Computed values

Within r²SCAN with HSE06 band edges, a missing selenium atom (v_{Se}) in AgZn2AlSe4 in I-42m, no. 121 (growth conditions most conducive to defect formation) is found to have a formation energy with the Fermi level at midgap of 2.35 eV.
Aluminum replacing beryllium (Al_{Be}) in Be2Si2AsP3 in C2, no. 5 (growth conditions most conducive to defect formation) was studied in r²SCAN with HSE06 band edges, where its formation energy with the Fermi level at midgap equals 0.33 eV.
A missing boron atom (v_{B}) in Ba8Al10O5(BO3)12 in P-1, no. 2 (Wyck. 2i, x/a = 0.07, y/b = 0.43, z/c = 0.33) was studied in r²SCAN with HSE06 band edges (remark: further charges may be stable), where its trap level Et − Ev (-1/+1) equals 2.52 eV, its trap depth Ec − Et (-1/+1) equals 3.72 eV, its trap level Et − Ev (-2/-1) equals 3.20 eV, its trap depth Ec − Et (-2/-1) equals 3.04 eV, its trap level Et − Ev (-3/-2) equals 3.84 eV and its trap depth Ec − Et (-3/-2) equals 2.41 eV.
Within r2SCAN, the CaPt2Ge2(101) surface in P4/nmm, no. 129 (PtGe-terminated, with PtGe and PtGe beneath) is found to have an electron work function of 4.84 eV.